WMo6 (R-3), (11-20) surface, 11.7 Å film by r²SCAN → work function 4.22 eV
intermetallic NiZn, (110) slab, film thickness ~8 Å by GGA-PBEsol → work function 4.61 eV
(010)-oriented monoclinic ordered NiGe0.5Si0.5 surface (P2_1/m), slab thickness = 3.4 Å by GGA-PBE → work function 4.55 eV
(001)-oriented body-centered cubic tantalum metal surface, slab thickness = 6.6 Å by GGA-PBE → work function 3.85 eV [lab value: work function = 4.15 eV (single crystal, (001) face)]
Ta2B (Pbcn), (001) surface, 5.6 Å film by GGA-PBE → work function 4.07 eV
(100)-oriented tetragonal intermetallic BaIn4 surface (I4/mmm), slab thickness = 4.9 Å by GGA-PBE → work function 3.80 eV
C54 TiSi2 (Fddd), (010) surface, 6.1 Å film by GGA-PBEsol → work function 4.74 eV [lab value: TiSi2 (Fddd): work function = 3.95 eV]
(100)-oriented tetragonal lanthanum palladium antimonide LaPd2Sb2 surface (P4/nmm), slab thickness = 7.0 Å by rev-vdW-DF2 → work function 4.20 eV